Computed values

At the r²SCAN level, Mg2Ni3In3 (P63/mcm) shows an unscreened intraband plasma energy of 3.93 eV, a minimum unscreened ħω_p over polarizations of 3.83 eV, a lowest plasmon excitation energy of 12.78 eV, a plasmonic FOM (−Re ε/Im ε) at 633 nm of 0.45, a solar energy absorption of an opaque layer of 36 % and a light transmittance τ$_{v}$ of a 10 nm layer of 24 %.
At the r²SCAN level, Ru$_{2}$RhAl$_{3}$ (No. 123) shows a ruthenium 4d density of states at the Fermi energy per eV per ruthenium atom of 1.33, a rhodium 4d density of states at the Fermi energy per eV per rhodium atom of 0.39 and an aluminum 3p density of states at the Fermi energy per eV per aluminum atom of 0.14.
According to r²SCAN, Zn$_{4}$P$_{6}$N$_{12}$Se (No. 217) has an n-type DOS effective mass of 0.80 m_0, an effective density of states for electrons at T = 300 K of 1.8e+19 cm⁻³, an energy separation between the two lowest conduction bands of 0.30 eV, an effective mass of a hole (m*$_{h}$) of 3.4 m_0, an effective hole mass for density of states calculations of 10 m_0 and a valence-band effective DOS at 300 K of 8.4e+20 cm⁻³.
According to r²SCAN, ordered Ta$_{0.5}$Nb$_{0.5}$Cr$_{2}$ (No. 216) (remark: metallic, and in good metals electrons carry most of the heat) has a B/G of 3.39, a longitudinal sound velocity of 6.00 km/s, a transverse speed of sound of 2.76 km/s, an average sound velocity of 3.11 km/s, a Debye temperature T$_{D}$ of 387 K and a minimal lattice thermal conductivity (k$_{min}$) of 1.1 W/(m K).
According to r²SCAN, CaZnGe$_{2}$N$_{4}$ (No. 82) has a magnitude of the Zn quadrupole coupling constant of 23.3 MHz, a highest nuclear quadrupole resonance frequency of zinc of 6.98 MHz, a nitrogen electric field gradient (V$_{zz}$) of -6.11 ×10²¹ V/m², an electric field gradient asymmetry η at the nitrogen nucleus of 0.48, a magnitude of the N quadrupole coupling constant of 3.02 MHz and a highest nuclear quadrupole resonance frequency of nitrogen of 2.62 MHz.
At the r²SCAN level, LiPbGaF6 (P312) shows a distance to the convex hull of 0.0 meV per atom, a cohesive energy per atom of 4.27 eV/atom, a crystal density of 5.44 g cm⁻³ and an E$_{form}$ (SOC) of -2.838 eV/atom.
According to r²SCAN, Ra$_{2}$YBiO$_{6}$ (No. 225) has a formation energy from the elements of -2.62 eV/atom.
According to r²SCAN, Ag5Al7 (Amm2) (remark: metallic, and in good metals electrons carry most of the heat) has a B/G of 3.38, a longitudinal sound velocity of 4.75 km/s, a transverse speed of sound of 2.19 km/s, an average sound velocity of 2.46 km/s, a Debye temperature T$_{D}$ of 289 K and a minimal lattice thermal conductivity (k$_{min}$) of 0.79 W/(m K).
At the r²SCAN level, SrScB$_{12}$ (No. 123) shows a real permittivity ε′ at 633 nm of 9.5 and an ε$_{2}$ at 633 nm of 5.2.
At the r²SCAN level, NiPd$_{5}$Pt$_{2}$ (No. 139) shows a minimum nickel–palladium bond distance d$_{min}$ of 2.70 Å, a NN Pd–Pd separation of 2.70 Å and a NN Pt–Pt separation of 2.74 Å.
According to r²SCAN, Ca$_{3}$Fe$_{2}$Sn$_{7}$ (No. 65) has a calcium 3d density of states at the Fermi energy per eV per calcium atom of 0.28, an iron 3d density of states at the Fermi energy per eV per iron atom of 1.14, a tin 5s density of states at the Fermi energy per eV per tin atom of 0.052 and a tin 5p density of states at the Fermi energy per eV per tin atom of 0.36.
According to r²SCAN, Zn$_{3}$Ga$_{2}$Al$_{2}$ (No. 2) has a stiffness matrix element C$_{44}$ of 16.1 GPa, a stiffness matrix element C$_{55}$ of 26.6 GPa, a stiffness matrix element C$_{66}$ of 28.9 GPa, a stiffness matrix element C$_{14}$ of -0.1 GPa, a stiffness matrix element C$_{15}$ of -0.2 GPa and a stiffness matrix element C$_{16}$ of -9.6 GPa.
At the r²SCAN+rVV10 level, LaAlTe$_{3}$ (No. 12) shows a distance to the convex hull of 68 meV per atom, a cohesive energy per atom of 4.23 eV/atom, a crystal density of 5.55 g cm⁻³ and an E$_{form}$ (SOC) of -1.129 eV/atom.
At the r²SCAN level, TiRhPd (P63/mmc) shows an average volume per atom of 14.7 Å³/atom.
According to r²SCAN + SOC, Hf$_{3}$Zr$_{3}$FeSn$_{2}$ (No. 189) has a MAE/V of 0.51 MJ/m³ and a magnetic anisotropy energy (MAE) of 0.61 meV per magnetic atom.
According to r²SCAN+rVV10, C$_{20}$H$_{20}$S$_{4}$Sn (No. 82) has a minimum carbon–hydrogen bond distance d$_{min}$ of 1.08 Å, a NN C–C separation of 1.37 Å, a minimum carbon–sulfur bond distance d$_{min}$ of 1.71 Å and a minimum tin–carbon bond distance d$_{min}$ of 2.13 Å.
At the r²SCAN level, Ti$_{3}$Mo$_{3}$B$_{4}$ (No. 38) shows a stiffness matrix element C$_{44}$ of 213 GPa, a stiffness matrix element C$_{55}$ of 200 GPa and a stiffness matrix element C$_{66}$ of 208 GPa.
At the r²SCAN level, WPt$_{5}$Cu$_{2}$ (No. 139) shows an optical absorption per unit volume of a small spherical particle in water between 400 and 700 nm of 9.2 μm²/μm³ and an optical absorption per unit volume of a small spherical particle in water between 700 and 1350 nm of 2.9 μm²/μm³.
At the r²SCAN level, Pt2CuAl (I4/mmm) shows an average volume per atom of 13.8 Å³/atom.
According to r²SCAN, SrPdAuAl$_{2}$ (No. 129) has a CIELAB lightness L* of 84, a CIELAB a* of -2, a b* of 2 and a metric chroma C*$_{ab}$ of 3.
According to r²SCAN+rVV10, ordered Cs$_{0.2}$K$_{0.8}$Br (No. 71) has an n-type DOS effective mass of 0.39 m_0, an effective density of states for electrons at T = 300 K of 6e+18 cm⁻³, an energy separation between the two lowest conduction bands of 0.92 eV, an effective mass of a hole (m*$_{h}$) of 2.2 m_0, an effective hole mass for density of states calculations of 8.1 m_0 and a valence-band effective DOS at 300 K of 5.8e+20 cm⁻³.
According to r²SCAN+rVV10 shifted to the HSE06 gap, Cd3AsI2Br (Pm) has a RI (long-wavelength limit) of 2.28, an optical permittivity ε$_{opt}$ of 5.21, a refractive index at 589 nm of 2.55, a Δn(λ → ∞) of 0.068, an optical birefringence at 589 nm of 0.160 and a direct absorption onset at α = 1 μm⁻¹ of 1.97 eV.
At the r²SCAN level, YScPt4Al2 (P-6m2) shows a minimum platinum–aluminum bond distance d$_{min}$ of 2.58 Å, a minimum scandium–platinum bond distance d$_{min}$ of 2.84 Å and a minimum yttrium–platinum bond distance d$_{min}$ of 2.93 Å.
At the r²SCAN level, K$_{2}$ZrO$_{3}$ (potassium zirconate) (No. 62) shows an electron effective mass along [001] of 0.54 m_0, an electron mass parallel to the b-axis of 0.54 m_0 and a conduction-band effective mass along a of 0.57 m_0.